crystal  symmetry  case  functional  remark  surface energy [J/m2]
orthorhombic YMnO₃(1 0 0)  No. 62  -  r2SCAN  -  1.14
Ga₂SiO₅(1 1 0)  No. 58  -  r2SCAN  -  0.67
Y₄CN(2 1 1)  No. 74  -  r2SCAN  -  1.20
Na₂Bi₄O₇(0 0 1)  No. 2  -  r2SCAN+rVV10  -  0.17
Zr6ZnO  P-1  (201) surface  r2SCAN  perhaps lowered by a distortion  1.68
HfMoN₂(1 1 1)  No. 62  -  r2SCAN  -  2.08
BiScO₄(1 1 0)  No. 13  -  r2SCAN  -  1.03
Sc₄FeAl₃(1 1 0)  No. 123  -  r2SCAN  -  1.47